amorphous Al2O3 film surface with an areal OH density of 7.2/nm², reaction O-H* + Si(nPr)Cl3 → O-Si(nPr)Cl2* + HCl (Si(nPr)Cl3 = trichloro(propyl)silane), in-plane cell area 1.11 nm², pressure of the gas 10 Pa; transition-state theory on HSE06-D3(BJ)//r2SCAN+rVV10 (remark: not checked against measurements; one patch of a glass that a learned potential made; other bonds change too; the slab has a lower form); activation energy from the local Arrhenius slope for gaseous product desorption at 250 °C: 0.42 eV; log10 of the desorption rate constant of the gaseous product in s⁻¹ at 250 °C: 11.1
cyclo-C(C)CHCHCHCH adsorption structure on Mo(110); rev-vdW-DF2; net Bader charge of the adsorbate: -1.68 e; ΔΦ (after minus before adsorption) at one adsorbate per 1.12 nm²: -0.48 eV; largest harmonic frequency of the adsorbed species: 3114 cm⁻¹
orthorhombic N2 O1 Si2 in Cmc21, #36, V_O defect, spin state with total moment 0 μB for defect charge +2 and 1 μB for defect charge +1; DD-r2SCAN (remark: one charge is never the lowest (negative U); such values missed their lab check); vertical emission energy for radiative electron capture at charge state +2: 3.19 eV; vertical photoionization energy for electron emission from charge state +1: 7.60 eV; vertical PL energy, valence band hole captured by the defect at q = +1: 0.45 eV; vertical optical ionization energy, hole to the valence band, initial charge state +2: 4.86 eV
amorphous oxide of In and Zn in the atomic ratio 1:3, O atom (neighbours Zn at 1.93 Å (which has 4 O), Zn at 1.94 Å (4 O), Zn at 2.05 Å (4 O), In at 2.26 Å (5 O)), pristine structure from quench run 1, 1 eV line broadening, absolute energy scale set by the measured peak of ZnO; r2SCAN with half a core hole (remark: not checked against measurements; a learned potential made the glass); O K-edge σ_abs at peak 1 of 3: 1.15 Mb; O K-edge XAS peak cross-section (peak 2 of 3): 1.26 Mb; σ_abs at the 3rd of 3 O K-edge peaks: 0.67 Mb
Si dangling bond (back-bonded to two Ge and one O) near the HfO2/SiO2/Si0.75Ge0.25(001) interface with Si0.75Ge0.25 strained to Si, 0.4 Å into the Si0.75Ge0.25 from interface 4, the lower (001) face of Si0.75Ge0.25 against SiO2, total charge 0, reaction: Si-H + H′2 → Si-H′ + HH′; DFT (r2SCAN) (remark: one path at one site in one model; the reactants have a lower arrangement; the same calculation in HSE06 missed its lab check); energy barrier from the initial state to the transition state: 1.66 eV; energy of the final state relative to the initial state: -0.68 eV
anatase TiO2, Co_Ti defect, most stable geometry for each charge state; DFT (r2SCAN) (remark: the supercell may bias an open shell's anisotropy; not checked against measurements); formation energy shift per percent of tensile biaxial (001) strain, q = -2, at EF = EV: -159 meV/%; strain derivative of the defect formation energy under uniaxial tension along [100], charge state -2, Fermi level at the VBM: -64 meV/%
OH-covered a-SiO2 with 4.1 OH nm⁻², reaction O-H* + SiMe3(OEt) → O-SiMe2(OEt)* + CH4 (first ligand exchange), slab model with a 1.45 nm² lateral cell; RPBE//r2SCAN+rVV10 (remark: r2SCAN+rVV10 missed its lab check on barriers; a higher saddle may lie on the way; one patch of a glass that a learned potential made; the saddle covers only part of the step); ΔE‡ (from the adsorbed state): 1.68 eV; transition state energy with respect to the isolated reactants: 1.78 eV; ΔE‡_rev (adsorbed products): 2.78 eV; overall activation energy, largest rise from any state to a later one, with desorption included: 1.78 eV
amorphous In-Ga oxide (In:Ga = 1:1), In atom (bonded to 6 O; 3.23 Å from the defect) at interstitial H (charge -1; as a hydroxyl; nearest metals Ga at 2.4 Å, Ga at 2.5 Å, Ga at 2.5 Å, Ga at 2.8 Å and In at 2.9 Å); DFT (r2SCAN) (remark: such values missed their lab check, which had only other elements; a learned potential made the glass; it may ionize in a larger cell; metals trap two of the electrons, and in HSE06 such forms are almost never as stable as charge +1; includes a lasting rearrangement of the glass); C_Q (e²qQ/h) of ¹¹⁵In: 262 MHz; asymmetry parameter of the nuclear quadrupole interaction: 0.58
amorphous oxide of In and Ga in the atomic ratio 3:1, O atom (bonded to 4 In at 2.12 to 2.22 Å), undefected host, quenched structure no. 3; LAK on r2SCAN geometries (remark: such values missed their lab check; a learned potential made the glass; the sign means little, as η is near 1); NQCC C_Q for ¹⁷O: 2.36 MHz
gaseous Au(N2), name: (dinitrogen)gold; binary-encounter-Bethe (BEB) theory on Hartree-Fock orbitals with an ωB97M-V threshold (remark: not checked against measurements; Hartree-Fock's electronic state may differ from DFT's); total electron impact ionisation cross-section at 70 eV: 8.76 Å²; total electron impact ionisation cross-section at 100 eV: 8.71 Å²; total electron impact ionisation cross-section at 200 eV: 7.26 Å²; total electron impact ionisation cross-section at 500 eV: 4.47 Å²; total electron impact ionisation cross-section at 1000 eV: 2.77 Å²
N on O's site in amorphous InGaZnO4 of low density (4.75 g/cm³), at an O site originally bonded to Ga at 1.84 Å, In at 2.04 Å, In at 2.11 Å, Fermi level at the conduction band minimum, against ½N2 and ½O2; HSE06 (relaxed in HSE06) (remark: a learned potential made the glass; not checked against measurements, and a related check on crystals missed; one site in one model); defect formation energy E^f[X^q] for q = 0: 4.74 eV; defect formation energy E^f[X^q] for q = -1: 4.01 eV
anatase TiO2 with 1 La for Ti and 1 Ta for Ti in 8 formula units, lowest arrangement found, stress-free, space group P1; DFT-PBEsol (remark: not checked against measurements); minimum Γ-point optical phonon wavenumber (24-atom cell, without LO/TO splitting): 44 cm⁻¹; highest zone-centre optical phonon frequency in the 24-atom cell without LO-TO splitting: 915 cm⁻¹
otherwise H-covered Si(001) with a (2×1) reconstruction, reaction C2H5* → H* + C2H4(g) (β-hydride elimination; the group's β H atom goes to the Si atom that bore the alkyl) at the two atoms of one dimer (Si-C2H5 and Si-H), slab model with a 2.36 nm² lateral cell; HSE06-D3(BJ)//r2SCAN+rVV10 (remark: not checked against measurements); ΔE‡: 3.64 eV; ΔE‡_rev (adsorbed products): 2.07 eV
Cl_i defect in amorphous In-Ga-Zn oxide, cation ratio In:Ga:Zn = 5:1:3, at a site where it rests at charge -1 as a chloride ion, with Cl bonded to Zn at 2.54 Å, Zn at 2.54 Å, Zn at 2.62 Å, In at 2.93 Å, Fermi level at the conduction band minimum, against ½Cl2; DFT (r2SCAN) (remark: a learned potential made the glass; not checked against measurements; one site in one model); defect formation energy E^f[X^q] for q = -1: -0.94 eV
CHCHCH adsorption on Ni-terminated δ-Ni2Si(100), axes ordered b < a < c; RPBE//rev-vdW-DF2 (remark: the same calculation in rev-vdW-DF2 missed its lab check); formation energy referenced to gas-phase CH4 and H2: 4.17 eV
cubic Al1 Pt1 in P213, #198, O_i defect; PBEsol + defect scattering theory (remark: not checked against measurements; only the initial slope, as a whole at.% may add far less; spin-orbit coupling would change it); dilute-limit defect resistivity per at.%: 74.1 μΩ cm per at.%